HSEsol run on TiNi2Al (space group P4/mmm) finished: density of states within about 0.2 eV of the Fermi level = 0.497 states/eV per atom, mean Fermi velocity = 4.324 10⁵ m/s
DFT-PBEsol run on Ga2Co3Ni3 (space group Pmmm) finished: net magnetic moment = 0.60 μB per atom